HISS gives Al(Sn) in LaPtSn (No. 157) (1 of 9 replaced) a density of states within about 0.4 eV of the Fermi energy of 0.211 states/eV per atom.
TM predicts that B(N) (site 2 of 5) in N8Ti5Zr3 (No. 22) (1 of 16 replaced) has a density of states within about 0.4 eV of the Fermi energy of 0.408 states/eV per atom.
DFT-PBEsol predicts that a neutral Cr-on-Mn antisite in CrMnFeGa (F-43m) (32-atom cell) has a density of states within about 0.4 eV of the Fermi energy of 1.000 states/eV per atom, a spin polarization near the Fermi level of -10.22 %, a net spin magnetic moment per cell of 0.885 μB and a largest on-site spin moment of 0.283 μB.
DFT-r2SCAN predicts that Ca7O12Ru2Zn (No. 155) (remark: doubtful) has a density of states within about 0.4 eV of the Fermi energy of 0.170 states/eV per atom.
r2SCAN+rVV10 gives a neutral B interstitial in Pd3Cu13 (Amm2) (32-atom cell) a density of states within about 0.4 eV of the Fermi energy of 0.277 states/eV per atom.
LDA (VWN) gives IrMg6Zn (No. 139) a density of states within about 0.4 eV of the Fermi energy of 0.333 states/eV per atom.
DFT-HSE06 gives Fe3Ni2Pt2 (No. 2) (remark: doubtful: the cells may be in different spin or electronic states, so their differences needn't come from the stated change) a density of states within about 0.4 eV of the Fermi energy of 0.370 states/eV per atom, a spin polarization near the Fermi level of -43.92 % and a largest on-site spin moment of 3.364 μB.
DFT-PBEsol gives Ru(Cu) (q = 0) in Co2CuRu (No. 119) (36-atom supercell) (remark: doubtful) a density of states within about 0.4 eV of the Fermi energy of 1.434 states/eV per atom, a spin polarization near the Fermi level of -5.29 %, a net spin magnetic moment per cell of 4.876 μB and a largest on-site spin moment of 1.072 μB.
DFT-PBEsol gives W substituting for Ti in Ti6PdSn (Pm-3) (1 in 24) a density of states within about 0.4 eV of the Fermi energy of 1.124 states/eV per atom.
optB86b-vdW gives Mo3Ta2 (No. 166) a density of states within about 0.4 eV of the Fermi energy of 0.513 states/eV per atom.
DFT-PBEsol predicts that Ni substituting for Fe in YFe2O4 (P2/m) (1 in 8) (remark: doubtful: the moment doesn't fit the electron count, so bands are partly filled on this k-mesh) has a density of states within about 0.4 eV of the Fermi energy of 0.464 states/eV per atom, a spin polarization near the Fermi level of -0.68 %, a net spin magnetic moment per cell of 2.911 μB and a largest on-site spin moment of 3.459 μB.
optPBE-vdW predicts that Ni(Fe) (9-fold site) in B2Fe5Hf (No. 71) (1 of 15 replaced) has a density of states within about 0.4 eV of the Fermi energy of 0.727 states/eV per atom, a spin polarization near the Fermi level of -24.13 %, a net spin magnetic moment per cell of 25.33 μB and a largest on-site spin moment of 1.938 μB.
DFT-PBEsol predicts that Re(Sr) in CuO3Sr2 (No. 71) (1 of 10 replaced) has a density of states within about 0.4 eV of the Fermi energy of 0.211 states/eV per atom.
r2SCAN+SOC gives Si(Al) (next to 9 Al and 3 Mo) in Al5Mo (No. 167) (1 of 40 replaced) a density of states within about 0.4 eV of the Fermi energy of 0.268 states/eV per atom.
HSE12s gives C(i) (q = 0) in LaMgPt (No. 157) (27-atom supercell) a density of states within about 0.4 eV of the Fermi energy of 0.561 states/eV per atom.
DFT-r2SCAN predicts that Bi2CaO6Ru (No. 146) has a density of states within about 0.4 eV of the Fermi energy of 0.292 states/eV per atom, a spin polarization near the Fermi level of -98.74 % and a largest on-site spin moment of 1.230 μB.
MS-B86bl gives TaRuCoPt (Pmmm) a density of states within about 0.4 eV of the Fermi energy of 0.587 states/eV per atom.
optB86b-vdW predicts that SnZrNb2S8 (P2/m) has a density of states within about 0.4 eV of the Fermi energy of 0.441 states/eV per atom.
DFT-r2SCAN predicts that Mn(Cu) (q = 0) (4-fold site) in Cu3Mn3Se8 (No. 166) (28-atom supercell) has a density of states within about 0.4 eV of the Fermi energy of 0.455 states/eV per atom, a spin polarization near the Fermi level of 52.58 %, a net spin magnetic moment per cell of 22.9 μB and a largest on-site spin moment of 4.077 μB.
DFT-HSE06 predicts that Ru substituting for W in WAl5 (P6322) (1 in 6) has a density of states within about 0.4 eV of the Fermi energy of 0.174 states/eV per atom.
DFT-r2SCAN gives C4MoNbSi2 (No. 156) a density of states within about 0.4 eV of the Fermi energy of 0.443 states/eV per atom.
DFT (LDA) predicts that In(Sn) (site 2 of 3) in CaPd6Sn6 (No. 12) (1 of 12 replaced) has a density of states within about 0.4 eV of the Fermi energy of 0.432 states/eV per atom.
DFT-PBEsol predicts that Sn7Y3 (No. 65) has a density of states within about 0.4 eV of the Fermi energy of 0.396 states/eV per atom.
rSCAN predicts that OPo2S3 (No. 224) has a density of states within about 0.4 eV of the Fermi energy of 0.278 states/eV per atom.